Simulation summary

Within PBE, Si6ON7 [P1, triclinic] (far pair) is found to have a cell parameter a of 5.695 Å, a length of lattice vector b of 7.880 Å, a unit-cell edge length c of 7.835 Å and a shortest O–O distance of 4.062 Å. Within r2SCAN, a N atom occupying a C lattice site (site 2 of 8) in GeSi7C8 [R3m, rhombohedral] (12.5% N) is found to have a cell parameter a of 3.095 Å, a unit-cell edge length c of 60.50 Å, an average nearest-neighbor distance at the 4-coordinate dopant site of 1.917 Å and a relative change in mean atomic volume of -0.664 %. VTiO4 [Cmmm, orthorhombic] was studied in PBE, where its cell parameter a equals 6.518 Å, its length of lattice vector b equals 6.578 Å, its unit-cell edge length c equals 2.906 Å, its density ρ equals 4.340 g/cm³, its average nearest-neighbor distance equals 1.937 Å and its shortest interatomic contact equals 1.928 Å. Within PBE, a Nb atom occupying a Ta lattice site in TiWTaC3 [I4mm, tetragonal] (1 in 5) is found to have a cell parameter a of 3.108 Å, a unit-cell edge length c of 13.21 Å, an average nearest-neighbor distance at the 6-coordinate dopant site of 2.210 Å and a relative change in mean atomic volume of -0.041 %.